Computed values

Ag3 Pd1 Sn4 [P2/m] / DFT-PBE / density of states within about 0.2 eV of the Fermi level 0.351 states/eV per atom
Pt3 Ru5 [P-6m2], +0.8% (0001) biaxial strain / SCAN / density of states within about 0.2 eV of the Fermi level 1.077 states/eV per atom
Ge2 Pd1 Pt5 Si1 [Amm2], +2.4% (001) biaxial strain / rev-vdW-DF2 / density of states within about 0.2 eV of the Fermi level 0.224 states/eV per atom / energy relative to the unstrained cell 8.107 meV/atom / mean in-plane stress, positive in tension 3.358 GPa
elemental silver [Cmcm] / RPBE / density of states within about 0.2 eV of the Fermi level 0.245 states/eV per atom / mean Fermi velocity 13.11 10⁵ m/s